Within r2SCAN, Ca-doped wurtzite ZnO with Ca on 8.33% of cation sites ((0001) film, ε$_{xx}$ = ε$_{yy}$ = 0%, single SQS cell (Zn$_{44}$Ca$_{4}$O$_{48}$)) (remark: not checked against measurements) is found to have an electromechanical coupling kt² of 11.4 %. Within B3LYP-D4/C-PCM, the second intermediate in the aqueous cleavage of the Ge-Si bond of Ge(SiH3)(OH)2-SiH3 (a cluster model of SiGe) by HF2⁻ with NH4⁺ (3 further explicit waters, etchant at 1 mol/L, its parts already together, associative path; at this point: with the bond broken and a new group on the center) is found to have a Ge-Si distance (bond to the leaving group) of 3.921 Å, a Ge-F distance (new bond) of 1.804 Å and an angle between the new bond and the bond to the leaving group of 148 degrees. the reactant complex of the gas-phase ligand exchange Ir(acac)(cod) + BH3 → IrH(cod) + BH2OC(CH3)(CHC(CH3)(O)) (singlet; acac: acetylacetonate, cod: 1,5-cyclooctadiene) was studied in ωB97X-D3(BJ), where its B-O distance (bond that the reaction forms) equals 2.98 Å and its B-O Mayer bond order (bond that the reaction forms) equals 0.00. wurtzite GaN with Yb on 8.33% of the cation sites (stress-free, one quasi-random Ga44Yb4N48 cell) was studied in r²SCAN+rVV10, where its effective coordination number of Ga equals 4.0, its mean bond length of Ga equals 1.951 Å, its effective coordination number of Yb equals 4.0, its mean bond length of Yb equals 2.162 Å, its effective coordination number of N equals 3.9 and its mean bond length of N equals 1.959 Å. amorphous SiO$_{2}$ with free OH (rearranged, 0.7 HCl adsorbed per nm²) (periodic surface cell, 1.45 nm² in area) was studied in HSE06//r²SCAN+rVV10 (remark: a rebuilt layer, which a real surface needn't reach; one patch of a glass that a learned potential made), where its highest occupied level of the slab's upper half (relative to vacuum) equals -9.38 eV and its lowest unoccupied level of the slab's upper half (relative to vacuum) equals -1.99 eV. Within r²SCAN with a full core hole, an O atom (of a hydroxyl; neighbours Ga at 1.97 Å (which has 4 O), Zn at 2.00 Å (4 O), Zn at 2.08 Å (4 O); H at 1.013 Å; 1.01 Å from the defect) at interstitial H (charge +1; as a hydroxyl; nearest metals Ga at 2.5 Å, Zn at 2.6 Å, Zn at 2.6 Å, Zn at 2.7 Å and Zn at 2.7 Å) in a-InGaZnO (In:Ga:Zn = 1:3:2) (broadened by 1 eV, energy scale aligned to the experimental peak of ZnO) (remark: such values missed their lab check; a learned potential made the glass) is found to have an onset of the O K-edge absorption (where the cross-section reaches 0.25 Mb) of 533.97 eV, a centroid of the O K-edge absorption (over 528 to 548 eV) of 539.78 eV, a peak energy of the O K-edge absorption (1st of 2 peaks) of 536.1 eV and a peak energy of the O K-edge absorption (2nd of 2 peaks) of 539.2 eV. Within r²SCAN+rVV10, one Pd atom on free-standing monolayer 1H-MoTe2 with one Te vacancy in the upper face (where it lands from below) is found to have a Bader charge of Pd of -0.17 e, a Hirshfeld moment of Pd of 0.00 μB, a net spin moment of 0 μB, a shortest Pd-Te distance of 2.54 Å and a shortest Pd-Mo distance of 2.98 Å. Within harmonic transition-state theory on rev-vdW-DF2, Al(C$_{2}$H$_{5}$)(CH$_{3}$)* → Al(CH$_{3}$)* + C$_{2}$H$_{5}$* on Al-terminated Al$_{3}$Ta(110) (remark: this method missed its lab check on barriers) is found to have a log10 of the forward rate constant in s⁻¹ (200 °C) of 11.2, a log10 of the forward rate constant in s⁻¹ (300 °C) of 11.7, a log10 of the forward rate constant in s⁻¹ (400 °C) of 11.9 and a log10 of the backward rate constant in s⁻¹ (300 °C, per site at unit coverages) of 13.1. Within scalar-relativistic Hartree-Fock, an isolated pair of neutral Sr and Sb atoms (lowest electronic state found, spin-unrestricted) (remark: unlike r2SCAN's) is found to have a net number of unpaired spins (0.35 Å apart) of 5, a net number of unpaired spins (0.45 Å apart) of 5 and a net number of unpaired spins (2.6 Å apart) of 3. Ga-doped wurtzite Al$_{0.83}$Sc$_{0.17}$N with Ga on 50% of cation sites (σ = 0, Ga$_{24}$Al$_{16}$Sc$_{8}$N$_{48}$ SQS (one configuration), homogeneous P reversal, wurtzite → h-BN-like → inverted wurtzite) was studied in r²SCAN+rVV10, where its volume per cation site (at the transition state) equals 21.86 Å³, its c/a ratio (at the transition state) equals 1.318 and its calculated band gap (at the transition state) equals 2.53 eV. The reaction SnCl4 → SnCl3* + Cl* on clean Ge(100)-p(2×2) with buckled dimers (1.28 nm² of surface per supercell) was studied in r²SCAN+rVV10 (remark: not checked against measurements), where its reaction energy (from the separated reactants to the adsorbed products) equals -2.57 eV. potassium interstitial in amorphous hydrogenated silicon, 10 at.% hydrogen (q = +1, cell-to-cell mean) was studied in PBEsol on r²SCAN geometries (remark: not checked against measurements; a learned potential made the glass; charge or spin leaves the guest in some cells; a saddle is unconfirmed; a lower path may be missing), where its barrier to migrate 10 Å from its lowest site equals 2.89 eV. Interstitial Pd in HfO2 [Pca21] was studied in r2SCAN, where its Bader charge of the Pd atom (defect charge -4) equals -0.68 e. the gas-phase reaction PbCl3 → PbCl2 + Cl was studied in a collision-limit estimate on CCSD(T)//PBE0-D3(BJ) (remark: not checked against measurements), where its log10 of an upper bound on the high-pressure rate constant in s⁻¹ (200 °C) equals 6.3, its log10 of an upper bound on the high-pressure rate constant in s⁻¹ (300 °C) equals 8.0 and its log10 of an upper bound on the high-pressure rate constant in s⁻¹ (400 °C) equals 9.3. an isolated pair of neutral Ar and Sc atoms (lowest electronic state found) was studied in scalar-relativistic r²SCAN, where its highest occupied orbital energy (1.8 Å apart) equals -2.76 eV, its highest occupied orbital energy (2 Å apart) equals -3.02 eV, its highest occupied orbital energy (2.2 Å apart) equals -3.21 eV, its highest occupied orbital energy (2.4 Å apart) equals -3.12 eV, its highest occupied orbital energy (2.6 Å apart) equals -3.26 eV and its highest occupied orbital energy (2.8 Å apart) equals -3.36 eV. Within r²SCAN on r²SCAN+rVV10 geometries, a Hf atom (bonded to 4 F, and to 2 N of the surface) of intact adsorbed HfF4 on amorphous Si$_{3}$N$_{4}$ slab terminated by NH$_{2}$ (4.3 nm⁻²) and NH (4.3 nm⁻²) (0.86 nm⁻² coverage) (remark: one small patch, and a learned potential made the glass; the surface is metastable, as it has a lower form) is found to have a Bader charge of Hf (ground state) of 2.71 e, a Bader charge of Hf (with the core hole, counting its charge) of 2.92 e and an adsorbate's gain of Bader electrons with the core hole (which overstates the charge transfer) of 0.29.